When the reaction Ru(CH2CHCHCH2)(PhEt)(g) + 32/3 O3(g) → Ru(s) + 12 CO2(g) + 8 H2O(g) (PhEt: ethylbenzene) is calculated with ωB97M(2) with measured sublimation enthalpies (remark: the same calculation in ωB97M-V missed its lab check), the change in enthalpy on reaction, ΔH, at 298 K is -89.15 eV.
When the reaction WF6(g) + B2H6(g) → W(s) + 2 BF3(g) + 3 H2(g) is calculated with CCSD(T) with measured sublimation enthalpies, the change in enthalpy on reaction, ΔH, at 298 K is -5.01 eV.